DFT results

Hg substituting for Al at the Σ7 (321)[-111] symmetric tilt grain boundary in fcc Al, 1 Hg atom per 0.30 nm² of GB, loaded normal to the GB at 0 K, lateral dimensions fixed, 52-site bicrystal, minimum width 4.9 Å, GB spacing 14 Å, strain relative to the clean bicrystal length, tension positive
functional: PBEsol
remark: not fully relaxed
normal stress (at 21% strain): 5.6 GPa

amorphous In-Ga-Zn-O (In:Ga:Zn = 3:2:1), Zn atom (neighbours O at 1.90, 2.05 and 2.07 Å; H at 1.74 Å; nearest metal Zn at 2.83 Å; 1.74 Å from the defect) at an O vacancy holding one H (charge 0; as H on metal; the missing O was bonded to 1 In, 1 Ga and 1 Zn; nearest metals Ga at 1.9 Å, In at 2.0 Å, Zn at 2.3 Å, In at 2.8 Å and Ga at 3.0 Å)
functional: HSE06 on r2SCAN geometries
remark: a learned potential made the glass; it may ionize in a larger cell; this form is never the stable one in HSE06
net s spin on the atom (in its PAW sphere): 0.008 electrons
net p spin on the atom (in its PAW sphere): 0.008 electrons
net d spin on the atom (in its PAW sphere): 0.002 electrons

W (110), bare, TaCl5 adsorbed on a full inhibitor layer of butanethiol (bound by BuSH → C4H9* + S* + ½ H2; 2.7 per nm²), less one molecule per cell,, surface cell area 1.48 nm², p = 10 Pa
functional: transition-state theory on r2SCAN+rVV10
remark: not checked against measurements; with estimated vibrations
log10 of the equilibrium fractional coverage by the intact molecule, ignoring reactions (400 °C): 0.0

Ge(111) with a single hydrogen atom chemisorbed on each first-layer germanium atom, etch step (*Ge)3GeH + NH3(g) → (*Ge)2GeH(NH2) + *GeH (NH3 breaking the Ge-Ge back bond), 1.25 nm² supercell
functional: r2SCAN+rVV10
remark: this method missed its lab check on barriers
activation barrier (from the adsorbed state): 2.06 eV
transition-state energy (relative to the separated reactants): 1.93 eV
reverse barrier: 0.73 eV
overall barrier (largest rise from any state to a later one): 2.06 eV

atomic H on the Si-terminated tetragonal WSi2(112) surface, H coverage 1.2 atoms/nm², lowest-energy site
functional: r2SCAN+rVV10 on rescaled rev-vdW-DF2 geometries
remark: the same calculation in rev-vdW-DF2 missed its lab check on pure metals
adsorption energy (H taken from gaseous ½ H2, negative if exothermic): -0.75 eV

MoOI3(ads) on Mo(321)
functional: detailed balance with unit sticking on optB88-vdW//rev-vdW-DF2
remark: the same calculation in rev-vdW-DF2 missed its lab check on binding energies; a pose with a barely broken bond is lower; some starts fell apart, so it may be short-lived
log10 of the desorption rate constant in s⁻¹ (200 °C): -58.0
log10 of the desorption rate constant in s⁻¹ (300 °C): -44.6
log10 of the desorption rate constant in s⁻¹ (400 °C): -35.1

aqueous cleavage of the P-O bond of [PH(O)2-OPH(O)2]²⁻ by water, associative reaction in pure water with 3 more waters included explicitly
functional: ωB97M-V/SMD//B3LYP-D4
remark: this method missed its lab check; in ωB97M-V/SMD it lies below a neighboring minimum, so is no barrier from that side; continuum solvation is poor at so high a charge
Gibbs energy of the second transition state relative to the separated reactants (P-O breaks, 25 °C): 93.5 kJ/mol

bcc Mo(110)/melt-quenched MoO3/bcc Mo(110) junction with a MoO3 thickness of about 7 Å, small samples, N = 3, lowest-energy one taken, film stack named from the bottom layer upward, close-packed directions parallel
functional: RPBE
remark: the same calculation in r2SCAN missed its lab check; a learned potential made the glass; the film has reacted with the leads
rigid work of separation (at the weakest rigid cut): 1.87 J/m²
relaxed work of separation (at the weakest rigid cut): 0.24 J/m²
rigid work of separation (between the lower Mo and the MoO3): 6.27 J/m²
rigid work of separation (between the MoO3 and the upper Mo): 7.85 J/m²